Calculated properties

monoclinic HfO₂ [P2₁/c], P(O), O site with Hf coordination number 3 and average bond distance 2.08 Å, supercell moment 0 μB for charge +7, 1 μB for charge +6
functional: HSE06
remark: it has rearranged away from the named sites; one charge is never the lowest (negative U); an unsure charge correction; such values missed their lab check
Franck–Condon energy EFC in final charge state +7, from the ground-state geometry of initial charge state +6: 2.39 eV
Huang–Rhys factor S for relaxation in charge state +7 from the geometry of charge state +6: 65
effective vibrational energy ħΩ of the charge +7 state along the +7/+6 configuration coordinate: 34 meV
Franck–Condon energy EFC in final charge state +6, from the ground-state geometry of initial charge state +7: 1.52 eV
Huang–Rhys factor S for relaxation in charge state +6 from the geometry of charge state +7: 35
effective vibrational energy ħΩ of the charge +6 state along the +7/+6 configuration coordinate: 39 meV

α-quartz SiO₂, P(O), net magnetization 1 μB (q = +4), 0 μB (q = +3), metastable geometry for q = +4
functional: r2SCAN
remark: it has rearranged away from the named sites; one charge is never the lowest (negative U); an unsure charge correction; one charge would lose its carrier to a band; such values missed their lab check
Franck–Condon energy EFC in final charge state +3, from the ground-state geometry of initial charge state +4: 2.84 eV

beta-Si3N4 [P63/m], Zn on Si's site, net spin 1 μB at charge -1 and 0 μB at charge -2
functional: r2SCAN
remark: from an extrapolated curve; such values missed their lab check
Franck–Condon energy EFC in final charge state -1, from the ground-state geometry of initial charge state -2: 0.49 eV
Huang–Rhys factor S for relaxation in charge state -1 from the geometry of charge state -2: 6.3

c-Si, Auᵢ, net magnetization 1 μB (q = 0), 0 μB (q = -1), metastable geometry for q = -1
functional: HSE06
remark: one charge is never the lowest (negative U); such values missed their lab check
Franck–Condon energy EFC in final charge state 0, from the ground-state geometry of initial charge state -1: 0.01 eV
Huang–Rhys factor S for relaxation in charge state 0 from the geometry of charge state -1: 0.23
effective vibrational energy ħΩ of the charge 0 state along the 0/-1 configuration coordinate: 34 meV
Franck–Condon energy EFC in final charge state -1, from the ground-state geometry of initial charge state 0: 0.01 eV
Huang–Rhys factor S for relaxation in charge state -1 from the geometry of charge state 0: 0.22
effective vibrational energy ħΩ of the charge -1 state along the 0/-1 configuration coordinate: 33 meV

InGaZnO₄ [P2/m], Zn(Ga), cation-ordered structure, total magnetic moment 1 μB for q = 0 and 0 μB for q = -1
functional: r2SCAN
remark: from an extrapolated curve; such values missed their lab check
Franck–Condon energy EFC in final charge state 0, from the ground-state geometry of initial charge state -1: 0.37 eV
Huang–Rhys factor S for relaxation in charge state 0 from the geometry of charge state -1: 7.7